Compound & Functional & Remark & Electron barrier from the first layer into the second [eV] \\
\hline
GaAs/Hg$_{0.125}$Zn$_{0.125}$Mg$_{0.75}$S heterojunction (substrate: GaAs(110)) & HSE06+SOC & this method failed a lab check: barrier for electrons & 0.009 \\